Calculated properties

CoFePdNi in P2/m was studied in PBEsol+DMFT, where its long-time d-shell moment in the paramagnet (maximum over sites) equals 2.603 μB and its largest instantaneous d-shell magnetic moment equals 2.810 μB. Within LDA, the (010) face of intermetallic Ag<sub>5</sub>Al in #65 (6.0-Å-thick slab) is found to have a specific surface energy of 1.33 J/m^2. A neutral Y-on-Au antisite (next to 6 Au and 8 Y) in Y4Au5In in P4/mmm (40-atom cell) was studied in SCAN+rVV10 (remark: doubtful: the average over energy may be far from the value at the Fermi level itself, and can even change the other way), where its density of states within about 0.4 eV of the Fermi energy equals 0.571 states/eV per atom. Within PBEsol, a (010) surface slab of beryllium zinc telluride (BeZnTe<sub>2</sub>) (~8 Å slab cut parallel to the {11-20} planes of the hexagonal parent structure) is found to have an E<sub>vac</sub> − E<sub>VBM</sub> of 5.45 eV. cobalt hafnium silicide (Co<sub>2</sub>HfSi<sub>2</sub>) in #139 was studied in HISS, where its density of states within about 0.4 eV of the Fermi energy equals 0.259 states/eV per atom. The (110) face of intermetallic TiV<sub>2</sub>Mo in #225 (6.5-Å-thick slab) was studied in r2SCAN, where its density of states within about 0.2 eV of the Fermi energy equals 1.489 states/eV per atom. intermetallic WAl<sub>12</sub> in #204 was studied in mBEEF (remark: doubtful), where its density of states within about 0.4 eV of the Fermi energy equals 0.295 states/eV per atom. Within r²SCAN+D3(BJ), a neutral Al interstitial in In2GaAlP4 in P3m1 (32-atom cell, from the pure elements) (remark: doubtful: it includes the strain energy of another functional's geometry) is found to have an energy of formation of 2.81 eV.